DFT results

Calculations on tetragonal ordered Nb0.5Ta0.5 (P4/mmm, tetragonal) (at the lattice parameters of ZrTa) with LDA yield a DOS near E_F (about ±0.2 eV) of 1.286 states/eV per atom and an average band velocity magnitude at E_F of 5.091 10⁵ m/s.
Calculations on NaCl-type ZrAs (+0.5% equibiaxial strain in (001)) with PW91 yield a DOS near E_F (about ±0.2 eV) of 0.527 states/eV per atom and an average band velocity magnitude at E_F of 7.029 10⁵ m/s.
Calculations on hexagonal NiNbS4 (P-6m2, hexagonal) with PBE+D3(BJ) yield a DOS near E_F (about ±0.2 eV) of 0.543 states/eV per atom.
With LAK, we obtain for hexagonal CdHgPF (P-6m2, hexagonal) a DOS near E_F (about ±0.2 eV) of 0.120 states/eV per atom.